DFT results

B5Ga2P6Sb (R3m), neutral V_B (site 5 of 5), 42-atom cell / DFT (LDA) (remark: doubtful: a label or description may not fit the structure that was computed) / calculated gap between filled and empty levels 0.000 eV
(110) AuPb3 surface (I-42m), 8.5 Å film / HSE12s (remark: doubtful) / density of states within about 0.2 eV of the Fermi level 0.522 states/eV per atom
MgSe3TeZn3 (P3m1), Sb_Te, 1 in 4 / PET-OMat-S (machine-learned potential) / substitution energy 1.42 eV
AgBrCl, neutral V_Cl in a sheet, 36-atom cell, from the pure elements / DFT (LDA) (remark: doubtful: it includes the strain energy of another functional's geometry) / formation energy 1.19 eV
Mg8Rh2Au (C2/m) / DFT-PBEsol / elastic Debye temperature 298.6 K
Co7Ni (Fm-3m), Ir substituting for Co (next to 12 Co), 3.57% Ir / DFT-PBEsol / density of states within about 0.4 eV of the Fermi level 1.153 states/eV per atom / spin polarisation near the Fermi level -56.39 % / net spin moment of the cell 47.36 μB / largest spin moment on one atom 1.699 μB
AlAs3In4N2 (R3m) / PET-OMat-S (machine-learned potential) / formation energy -0.06 eV/atom
AlGaInN3 (P63mc), neutral In_Al, 48-atom cell / DFT (LDA) / calculated widest gap near the Fermi level 0.929 eV / calculated gap between filled and empty levels 0.929 eV
In2LaPd9 (P4/mmm), Mg_In, 1 in 4 / r2SCAN+D3(BJ)+SOC / density of states within about 0.4 eV of the Fermi level 0.626 states/eV per atom
BiLiO6Sc2 (R3) / r2SCAN+D3(BJ) / static dielectric constant 15.6
Al6As2P3Sb (Cm), neutral Sb_Al (site 2 of 6), 72-atom cell, from the pure elements / MS0 (remark: doubtful: it includes the strain energy of another functional's geometry) / formation energy 3.25 eV
BaCaO6Sn2 (Pmn21), neutral V_Sn, 40-atom cell, from the pure elements / DFT-PBEsol / formation energy 10.67 eV
(10-10) Al3CuNi2Y3 surface (P-62m), 6.0 Å film / hybrid DFT (HSE06) (remark: doubtful: it includes the strain energy of another functional's geometry) / surface energy 1.53 J/m2
BeCd2O3 (Cmc21), Zn_Cd, 1 in 16 / DFT (r2SCAN) / calculated widest gap near the Fermi level 1.256 eV / calculated gap between filled and empty levels 1.256 eV
CuIn (I4/m), (100) surface, 4.7 Å film / SevenNet-0 (machine-learned potential) / surface energy 0.65 J/m2
Sr8PtBi5 (I-4), neutral Bi-on-Sr antisite (3-fold site), 28-atom cell, from the pure elements / DFT-PBEsol / formation energy 1.46 eV